Computed values

monoclinic Sc3Co2RhPt6 (#12); MACE-MPA-0 (machine-learned potential); shear modulus (Hill average): 84.82 GPa; Young's modulus (Hill average): 221.1 GPa; highest zone-centre vibration of the computed cell: 247.2 cm⁻¹; energy of mixing from ScRhPt2 and ScCoPt2 in the P4/mmm structure: 0.321 meV/atom; Poisson's ratio (Hill average): 0.304; longitudinal speed of sound in a polycrystal: 4.688 km/s
trigonal CoPtCu4 (#164); HSE12s; net magnetic moment: 0.33 μB per atom
triclinic WReTe4 (#2), nanosheet, 2 layers; LDA; work function: 4.61 eV
hexagonal Ni6HfGe4 (#187), Au_Ni center (11-fold site), 1 in 18; r2SCAN+rVV10; density of states within about 0.4 eV of the Fermi level: 0.465 states/eV per atom